- BaSc2Zr2Sb2S (space group I4/mmm): DFT (r2SCAN) total magnetic moment per atom 0.00 μ_B/atom
- K$_8$Sr$_8$PbSn$_7$HCl$_{38}$F (space group P1): r²SCAN+rVV10 total magnetic moment per atom 0.00 μ_B/atom
- KIn$_6$As$_5$Te$_2$ (space group P-4m2): DFT (r2SCAN) total magnetic moment per atom 0.00 μ_B/atom
- SrMn$_3$(P$_2$O$_7$)$_2$ (space group P2$_1$/c): r²SCAN+U (remark: the magnetic order is undecided) total magnetic moment per atom 0.23 μ_B/atom
- GdO$_2$ (space group C2/m): r²SCAN+rVV10 total magnetic moment per atom 0.00 μ_B/atom
- GaAlS2 (space group R3m): r²SCAN+rVV10 total magnetic moment per atom 0.00 μ_B/atom
- Mg15ZnS16 (space group Cmm2): DFT (r2SCAN) total magnetic moment per atom 0.00 μ_B/atom
- Zr$_{13}$Pd$_{11}$Cu$_2$Pb$_{13}$ (space group R3): DFT (r2SCAN) total magnetic moment per atom 0.00 μ_B/atom
- Al35SbB12N48 (space group P1): DFT (r2SCAN) total magnetic moment per atom 0.00 μ_B/atom
- Au2ScInO4 (space group P-3m1): hybrid DFT (HSE06) total magnetic moment per atom 0.00 μ_B/atom
- B$_2$O$_3$ (space group R-3): optB86b-vdW total magnetic moment per atom 0.00 μ_B/atom
- Ni$_{16}$CdGe$_{15}$ (space group Pm): DFT (r2SCAN) total magnetic moment per atom 0.00 μ_B/atom